formula  space group  system  theory  remark  surface energy [J/m²]
NbTiSiGe  Cm, #8  (010) surface plane, 3.6 Å film  revPBE  doubtful: it includes the strain energy of another functional's geometry  1.49
BiRbO$_{2}$  C2/c, #15  (001) surface plane, 10.1 Å film  PBE  -  0.25
orthorhombic CaCl2  Pnnm  (010) surface, 16.0 Å film  MACE-MPA-0+D3(BJ) (machine-learned potential)  -  0.39
TeO$_{2}$  P2$_{1}$2$_{1}$2$_{1}$, #19  (010) surface plane, 4.9 Å film  PBE  doubtful: it includes the strain energy of another functional's geometry  0.46
RuCuAl4  P4/mmm  (101) surface, 13.4 Å film  PBEsol  -  1.35
ordered Hf$_{0.5}$Zr$_{0.5}$C  P4/mmm, #123  (110) surface plane, 4.7 Å film  LDA  doubtful: it includes the strain energy of another functional's geometry  2.23
C11b CuHf$_{2}$  -  (110) surface plane, 11.0 Å film  PBEsol  doubtful: it includes the strain energy of another functional's geometry  2.11
NbS$_{2}$  P4$_{2}$/mnm, #136  (100) surface plane, 9.0 Å film  PBEsol  -  0.60
AlGa$_{2}$Sb$_{3}$  P3m1, #156  (11$\bar{2}$0) surface plane, 8.8 Å film  r2SCAN  -  0.58
orthorhombic SnCd$_{2}$O$_{4}$  -  (010) surface plane, 10.0 Å film  PBEsol  -  0.93
In3PAsSb  Imm2  (010) surface, 8.7 Å film  PET-MAD-S 1.6 (machine-learned potential)  -  0.53
ZrHfN  Cmmm, #65  (100) surface plane, 15.0 Å film  PBEsol  -  2.33
YRu2Si2  I4/mmm  (100) surface, 4.1 Å film  PBEsol  -  2.41
ScMnAu4  C2/m  (010) surface, 7.2 Å film  MACE-MPA-0 (machine-learned potential)  -  1.23
MgSrO$_{2}$  Pnma, #62  (001) surface plane, 16.3 Å film  rigid-ion Morse (force field)  -  1.13
ordered Mg$_{0.5}$Zn$_{0.5}$O  Ama2, #40  (100) surface plane, 8.2 Å film  rigid-ion Morse (force field)  -  1.34
rock-salt InN  -  (001) surface plane, 7.0 Å film  revPBE+D3(BJ)  -  1.34
ZrCo$_{2}$Si$_{2}$  I4/mmm, #139  (100) surface plane, 3.7 Å film  SevenNet-0 (machine-learned potential)  -  2.14
AlBN2  P3m1  (11-20) surface, 8.6 Å film  SevenNet-0 (machine-learned potential)  -  0.90
FeMn  Pm$\bar{3}$m, #221  (110) surface plane, 9.7 Å film  LDA  doubtful  3.14
AlInAsSb  R3m, #160  (11$\bar{2}$0) surface plane, 4.4 Å film  PBE  -  0.32
Si2N2O  Cmc21  (110) surface, 14.1 Å film  PBE  doubtful: it includes the strain energy of another functional's geometry  1.80
TaLaBa$_{2}$O$_{6}$  C2/m, #12  (010) surface plane, 12.1 Å film  RPBE  doubtful: it includes the strain energy of another functional's geometry  0.88
Si$_{3}$CGe$_{2}$  Imm2, #44  (100) surface plane, 9.0 Å film  PET-MAD-S 1.6 (machine-learned potential)  -  1.14